DFT results

According to GGA-PBE, the indium scandium nitride In₂ScN₃ in Cmc2₁ (remark: doubtful: it includes the strain energy of another functional's geometry) has a ΔHf of -0.62 eV per atom.
According to rev-vdW-DF2, TlSe-type GaInSe₂ has a ΔHf of -0.50 eV per atom.
At the r2SCAN+rVV10 level, MnO₄Se in Ama2 (remark: doubtful: it includes the strain energy of another functional's geometry) shows a ΔHf of -1.17 eV per atom.
At the MACE-MPA-0 (machine-learned potential) level, Ge₂Ru₃SiTa₃ in P-6 shows a ΔHf of -0.45 eV per atom.